Calculated properties

## Ni at the fcc Cu Σ9 (114)[1-10] symmetric tilt GB, solute coverage of one atom per 1.08 nm²
DFT-PBEsol results
remark: the same calculation in r2SCAN missed its lab check
ΔE$_{seg}$ for the most stable segregation site, bulk Cu substitutional reference (negative = attractive): 0.01 eV

## Mn solute atom at a CSL interface of Cu(111) and Mo(110), one impurity atom per 1.11 nm², near-coincidence match of 10:8 surface cells, in-plane rotation 5.3°, misfit accommodated by straining the molybdenum 0.3% and -1.7%
RPBE results
remark: not checked against measurements; an idealized interface, with no sites tried inside the Mo
ΔE$_{seg}$ for the most stable segregation site, bulk Cu substitutional reference (negative = attractive): -0.20 eV

## rhodium at the coincidence interface joining Cu(111) to bcc Ta(110), most open Cu site, substitutional, solute density 1 per 0.78 nm², matching ratio 14:10 surface cells, θ = 10.2°, Ta strain of 3.1% and -2.7%
DFT-r2SCAN results
remark: not checked against measurements; an idealized interface, with no sites tried inside the Ta
E$_{seg}$ relative to a substitutional site in bulk Cu (negative if bound): -0.86 eV

## Mo at the Cu(111)/3C-SiC(111) coincidence interface with Si-terminated SiC, area per solute 0.72 nm², supercell with 13:9 surface cells, rotation angle 13.9°, in-plane strains in SiC of -1.4% and -1.4%
RPBE results
remark: not checked against measurements; an idealized interface, with no sites tried inside the SiC
ΔE$_{seg}$ for the most stable segregation site, bulk Cu substitutional reference (negative = attractive): -1.18 eV

## zinc at the coincidence-lattice interface between Cu(111) and the N-terminated (000-1) face of wurtzite-structure AlN, solute on the most compressed Cu site, one per 0.72 nm², 13:9 cell match, 13.9° rotation, AlN strain -2.2% and -2.2%
DFT-r2SCAN results
remark: not checked against measurements; an idealized interface, with no sites tried inside the AlN; the cell's two interfaces act on each other across the thin layer
E$_{seg}$ relative to a substitutional site in bulk Cu (negative if bound): -0.06 eV

## interfacial Co in a coherent heterostructure of Cu(111) and two h-BN layers, lowest-energy interstitial position, area per solute 0.66 nm², commensurate at 1:1 surface cells, twist angle of 0°, in-plane strains of 0.7% and 0.7% in BN
r2SCAN+rVV10 results
remark: not checked against measurements; an idealized interface, with no sites tried inside the BN
E$_{seg}$ relative to a substitutional site in bulk Cu (negative if bound): 1.01 eV

## Sc at the Cu/β-Si$_{3}$N$_{4}$ coincidence phase boundary, (111) plane of Cu against (0001) plane of β-Si$_{3}$N$_{4}$, area per solute 0.50 nm², supercell with 9:1 surface cells, rotation angle 0°, in-plane strains in Si$_{3}$N$_{4}$ of -0.3% and -0.3%
DFT-PBEsol results
remark: not checked against measurements; an idealized interface, with no sites tried inside the Si3N4
ΔE$_{seg}$ for the most stable segregation site, bulk Cu substitutional reference (negative = attractive): -1.38 eV